| formula | symmetry | case | method | remark | result |
|---|---|---|---|---|---|
| Ir adatom on a free-standing 1H-MoS2 monolayer containing a single top-layer S vacancy | - | - | HSE06+rVV10 on r2SCAN+rVV10 geometries | the same calculation in r2SCAN+rVV10 missed its lab check | Eb at the lowest-energy site, relative to the free atom (positive = bound) 5.42 eV; ETS (through-sheet penetration, free atom = 0) -1.44 eV; energy at the most stable site relative to an adatom on the pristine sheet -2.39 eV; transition-state energy for passing through the sheet, relative to an adatom on the pristine sheet 1.59 eV |
| single Mn atom on unsupported 1H-phase MoSe2 monolayer with a pore left by removing one Mo and its full shell of six Se | - | - | RPBE on r2SCAN+rVV10 geometries | the same calculation in r2SCAN+rVV10 missed its lab check; the empty opening is metastable; a lower state that displaces an atom of the sheet isn't counted | Eb at the lowest-energy site, relative to the free atom (positive = bound) 4.44 eV; energy at the most stable site relative to an adatom on the pristine sheet -4.27 eV |
| cubic Cu | Fm-3m | C_i-N_i defect pair, pair at 2.81 Å in a cell of 108 lattice sites, bridged by 2 host atoms, 6 Cu in the first shell of C, 6 in that of N | DFT (r2SCAN) | not checked against measurements | binding energy (positive for attraction) -0.327 eV |
| single K adatom on a free-standing pristine 1H-MoSe2 monolayer | - | - | rev-vdW-DF2 on r2SCAN+rVV10 geometries | the same calculation in r2SCAN+rVV10 missed its lab check | Eb at the lowest-energy site, relative to the free atom (positive = bound) 1.27 eV; ETS (through-sheet penetration, free atom = 0) 6.42 eV |
| hexagonal Ru | P63/mmc | complex of two aluminum atoms replacing two ruthenium atoms, 96-site cell, d_pair = 2.79 Å, site-to-site distance 2.71 Å, 4 host neighbors in common | DFT (r2SCAN) | this method missed its lab check on indium's pairs in Cu and Ag; the interaction reaches far, so further shells and periodic images may matter; may not be converged with the k-mesh | binding energy (positive for attraction) -0.047 eV |
| single Mo adatom on a free-standing pristine 1H-TaS2 monolayer | - | - | r2SCAN+rVV10 on rev-vdW-DF2 geometries | this method missed its lab check; noisy, as this method makes the sheet falsely magnetic | Eb at the lowest-energy site, relative to the free atom (positive = bound) 3.91 eV; ETS (through-sheet penetration, free atom = 0) -1.40 eV |
| cubic Al | Fm-3m | Ru-F complex (substitutional Ru and off-center substitutional F on two Al sites), 108-site cell, d_pair = 4.46 Å, site-to-site distance 4.88 Å, 1 host neighbor in common, CN(F–Al) = 3 | DFT (r2SCAN) | this method missed its lab check on indium's pairs in Cu and Ag; may include binding to the vacancy beside F; may not be converged with the k-mesh | binding energy (positive for attraction) 0.000 eV |
| one Nb atom on free-standing pristine monolayer InSe | - | - | r2SCAN+rVV10 | this method missed its lab check; a lower state that displaces an atom of the sheet isn't counted | Eb at the lowest-energy site, relative to the free atom (positive = bound) 3.48 eV; E_f at the lowest-energy site (μ_Nb = bulk Nb) 3.29 eV |
| isolated Zr atom on a suspended pristine GaS monolayer | - | - | rev-vdW-DF2 on r2SCAN+rVV10 geometries | the same calculation in r2SCAN+rVV10 missed its lab check; the atom pulls one of the sheet's from its place; a lower state that displaces an atom of the sheet isn't counted | Eb at the lowest-energy site, relative to the free atom (positive = bound) 3.60 eV |
| single V atom on freestanding InSe monolayer with one Se vacancy in the top Se layer | - | - | HSE06+rVV10 on r2SCAN+rVV10 geometries | the same calculation in r2SCAN+rVV10 missed its lab check | Eb at the lowest-energy site, relative to the free atom (positive = bound) 3.61 eV; ETS (through-sheet penetration, free atom = 0) -1.98 eV; energy at the most stable site relative to an adatom on the pristine sheet -2.25 eV; transition-state energy for passing through the sheet, relative to an adatom on the pristine sheet -0.62 eV |
| single Hf atom on unsupported 1H-phase MoS2 monolayer with one Mo atom removed | - | - | rev-vdW-DF2 on r2SCAN+rVV10 geometries | the same calculation in r2SCAN+rVV10 missed its lab check | Eb at the lowest-energy site, relative to the free atom (positive = bound) 13.78 eV; energy at the most stable site relative to an adatom on the pristine sheet -11.17 eV |
| Fe adatom on a free-standing 1H-WS2 monolayer containing a single top-layer S vacancy | - | - | rev-vdW-DF2 on r2SCAN+rVV10 geometries | the same calculation in r2SCAN+rVV10 missed its lab check | Eb at the lowest-energy site, relative to the free atom (positive = bound) 3.67 eV; ETS (through-sheet penetration, free atom = 0) 0.11 eV; energy at the most stable site relative to an adatom on the pristine sheet -1.72 eV; transition-state energy for passing through the sheet, relative to an adatom on the pristine sheet 2.06 eV |
| single Ir atom on freestanding monolayer h-BN with a tetravacancy (one B and its three nearest neighbours missing) | - | - | r2SCAN+rVV10 | this method missed its lab check | Eb at the lowest-energy site, relative to the free atom (positive = bound) 5.92 eV; ETS (through-sheet penetration, free atom = 0) -5.90 eV; E_f at the lowest-energy site (μ_Ir = bulk Ir) 1.67 eV; transition-state energy for passing through the sheet, relative to bulk Ir 1.68 eV; energy at the most stable site relative to an adatom on the pristine sheet -4.85 eV; transition-state energy for passing through the sheet, relative to an adatom on the pristine sheet -4.84 eV |
| Al single atom + V_S(top) in free-standing 1T-HfS2 monolayer | - | - | RPBE on r2SCAN+rVV10 geometries | the same calculation in r2SCAN+rVV10 missed its lab check | Eb at the lowest-energy site, relative to the free atom (positive = bound) 2.12 eV; ETS (through-sheet penetration, free atom = 0) 0.12 eV; energy at the most stable site relative to an adatom on the pristine sheet -0.07 eV; transition-state energy for passing through the sheet, relative to an adatom on the pristine sheet 2.17 eV |
| single Sb adatom on free-standing monolayer h-BN containing a B monovacancy with its 3 edge atoms substituted by O | - | - | r2SCAN+rVV10 | this method missed its lab check | Eb at the lowest-energy site, relative to the free atom (positive = bound) 0.19 eV; ETS (through-sheet penetration, free atom = 0) 5.16 eV; E_f at the lowest-energy site (μ_Sb = bulk Sb) 2.60 eV; transition-state energy for passing through the sheet, relative to bulk Sb 7.95 eV; energy at the most stable site relative to an adatom on the pristine sheet -0.03 eV; transition-state energy for passing through the sheet, relative to an adatom on the pristine sheet 5.32 eV |
| NiAl | Pm-3m | O-O pair (O off-centre on a vacant Ni site), CsCl type structure, 108-site supercell, 4.14 Å apart, on lattice sites 4.96 Å apart, sharing 1 host neighbour, each O beside 4 Al and 1 Ni | DFT (r2SCAN) | not checked against measurements; may include binding to the vacancy beside O; the interaction reaches far, so further shells and periodic images may matter | binding energy (positive for attraction) 0.203 eV |